Computed values

[HSE06 on r²SCAN geometries] amorphous InGaZnO4 (cooled at 3 K/ps), O atom (bonded to 2 In, 1 Ga and 1 Zn; 2.53 Å from the defect) at an O vacancy (charge 0; the missing O was bonded to 1 In, 1 Ga and 2 Zn; nearest metals In at 1.5 Å, Ga at 1.8 Å, Zn at 2.2 Å, Zn at 2.7 Å and Ga at 3.5 Å) (remark: such values missed their lab check; a learned potential made the glass; includes a lasting rearrangement of the glass): quadrupole coupling C_Q of ¹⁷O = -2.70 MHz